{"formula": "the reaction Si2H6* → 2 SiH3* on Si-terminated NiSi2(111) precovered with 15.6 Si per nm²", "case": "1.15 nm² cell", "xc": "RPBE//rev-vdW-DF2", "remark": "the reactant is unbound in this method, so this means little", "intrinsic activation energy of the surface step, from the adsorbed reactant [eV]": 1.29}
{"formula": "cyclo[C(CHO)CHCHCHCH]_ads → cyclo[C(CO)CHCHCHCH]_ads + H_ads at the rhodium (100) surface", "xc": "rev-vdW-DF2", "remark": "this method missed its lab check", "intrinsic activation energy of the surface step, from the adsorbed reactant [eV]": 0.73}
{"formula": "the reaction Ru(dmpd)2* → Ru(CH3C(CH2)CC(CH2)CH3)(dmpd)* + H* on Ru(10-11)", "case": "dmpd: 2,4-dimethylpentadienyl", "xc": "r2SCAN+rVV10//rev-vdW-DF2", "remark": "the same calculation in rev-vdW-DF2 missed its lab check; the barrier may be far too high, as the path may not begin at the reactant's lowest pose", "intrinsic activation energy of the surface step, from the adsorbed reactant [eV]": 0.74, "E_TS − E(gas-phase reactant) [eV]": -1.59}
{"formula": "SiF3N(CH3)2(ads) → SiF2N(CH3)2(ads) + F(ads) on C54-TiSi2(131) (Si/Ti termination, a < b < c)", "xc": "optB88-vdW//rev-vdW-DF2", "remark": "the same calculation in rev-vdW-DF2 missed its lab check; DFT didn't follow the whole path", "intrinsic activation energy of the surface step, from the adsorbed reactant [eV]": 0.24, "E_TS − E(gas-phase reactant) [eV]": -0.95}
{"formula": "surface reaction AlH(CH3)F_ads → Al(CH3)F_ads + H_ads on RuAl(110), Al/Ru termination", "xc": "optB88-vdW//rev-vdW-DF2", "remark": "the same calculation in rev-vdW-DF2 missed its lab check; the top lies below the separated reactants or products", "intrinsic activation energy of the surface step, from the adsorbed reactant [eV]": 0.11, "E_TS − E(gas-phase reactant) [eV]": -2.61}
{"formula": "H loss from cyclo[CCHCHCHCHCH]* to the surface, giving cyclo[CCCHCHCHCH]* + H*, on Si/Ti-terminated Ti5Si3(0001)", "xc": "optB88-vdW//rev-vdW-DF2", "remark": "the same calculation in rev-vdW-DF2 missed its lab check; the program warned about an electronic state", "intrinsic activation energy of the surface step, from the adsorbed reactant [eV]": 0.65}
{"formula": "reaction C6H6* → cyclo[CCHCHCHCHCH]* + H* on Si-terminated Mo5Si3(110)", "xc": "optB88-vdW//rev-vdW-DF2", "remark": "the same calculation in rev-vdW-DF2 missed its lab check", "intrinsic activation energy of the surface step, from the adsorbed reactant [eV]": 0.61, "E_TS − E(gas-phase reactant) [eV]": 0.19}
{"formula": "the reaction MoO2Br2* → MoOBr2* + O* on Mo(110) precovered with 10.7 CO per nm²", "case": "1.12 nm² cell", "xc": "r2SCAN+rVV10//rev-vdW-DF2", "remark": "the same calculation in rev-vdW-DF2 missed its lab check on clean surfaces' barriers; it may split as it lands; the saddle has no imaginary mode on a rigid slab; further bonds break past the saddle", "intrinsic activation energy of the surface step, from the adsorbed reactant [eV]": 0.71}
{"formula": "reaction Al(hfac)I* → Al(hfac)* + I* on Al/Cu-terminated η2-CuAl(001) (axes b < c < a)", "case": "hfac: hexafluoroacetylacetonate", "xc": "r2SCAN+rVV10//rev-vdW-DF2", "remark": "the same calculation in rev-vdW-DF2 missed its lab check", "intrinsic activation energy of the surface step, from the adsorbed reactant [eV]": 0.60}
{"formula": "bond scission in SiH4* yielding SiH3* + H* on Si-terminated TaSi2(10-12) after adsorption of an additional 11.8 Si atoms nm⁻²", "case": "periodic surface cell of 1.53 square nanometres", "xc": "RPBE//rev-vdW-DF2", "remark": "the reactant is unbound in this method, so this means little", "intrinsic activation energy of the surface step, from the adsorbed reactant [eV]": 0.48}
{"formula": "reaction HfHCp(NH)* → HfCp(NH)* + H* on Hf/N-terminated HfN(100)", "xc": "rev-vdW-DF2", "remark": "this method missed its lab check", "intrinsic activation energy of the surface step, from the adsorbed reactant [eV]": 1.19}
{"formula": "the reaction cyclo[CH2CH2CH2CH2CH]* → cyclo[CH2CH2CH2CHCH]* + H* on Ir(100)", "xc": "rev-vdW-DF2", "remark": "this method missed its lab check", "intrinsic activation energy of the surface step, from the adsorbed reactant [eV]": 0.21}
{"formula": "reaction (Cp)* → cyclo[CCHCHCHCH]* + H* on Al-terminated D023-ZrAl3(110)", "xc": "optB88-vdW//rev-vdW-DF2", "remark": "the same calculation in rev-vdW-DF2 missed its lab check", "intrinsic activation energy of the surface step, from the adsorbed reactant [eV]": 1.32}
{"formula": "F transfer from adsorbed SiF2CH3 to the Mo/Si-terminated tetragonal MoSi2(110) surface to give SiFCH3* and F*", "xc": "RPBE//rev-vdW-DF2", "intrinsic activation energy of the surface step, from the adsorbed reactant [eV]": 0.73}
{"formula": "reaction Al(Me-amd)Cl* → Al(Me-amd)* + Cl* on Al-terminated Ni2Al3(10-11)", "case": "Me-amd: N,N'-dimethylacetamidinate", "xc": "optB88-vdW//rev-vdW-DF2", "remark": "the same calculation in rev-vdW-DF2 missed its lab check", "intrinsic activation energy of the surface step, from the adsorbed reactant [eV]": 0.81}
{"formula": "decomposition of SiH3CH3* to SiH2CH3* + H* over silicon-terminated CoSi2(111) with preadsorbed chlorine (9.9 atoms/nm²)", "case": "periodic surface cell of 1.12 square nanometres", "xc": "RPBE//rev-vdW-DF2", "remark": "the surface itself rearranges; the layer has a lower arrangement that the search missed; the layer rearranges into a higher form than its reference, and a lower one may exist; may include a further rebuilding of the surface; the reactant is unbound in this method, so this means little", "intrinsic activation energy of the surface step, from the adsorbed reactant [eV]": 3.36}